Simulation summary

formula & space group & method & calculated least direct gap [eV] & calculated band gap with spin-orbit coupling [eV] \\
\hline
CsTlP2S6 & Pmmn & HSE06 & 2.86 & 2.85 \\